Computed values

crystal	symmetry	system	theory	remark	result
ZrPtRuZn	#216	-	optB88-vdW	-	near-Fermi-level density of states (DOS, window half-width ≈ 0.2 eV) 0.175 states/eV per atom; average Fermi velocity 4.773 10⁵ m/s
V6B3C	#38	-	HSE12	-	near-Fermi-level density of states (DOS, window half-width ≈ 0.2 eV) 0.192 states/eV per atom
Ca2RhSi	#38	-	rev-vdW-DF2	-	near-Fermi-level density of states (DOS, window half-width ≈ 0.2 eV) 0.582 states/eV per atom; average Fermi velocity 3.647 10⁵ m/s
AsTe3	#47	at the lattice parameters of SbTe3	N12	doubtful	near-Fermi-level density of states (DOS, window half-width ≈ 0.2 eV) 0.587 states/eV per atom; average Fermi velocity 11.68 10⁵ m/s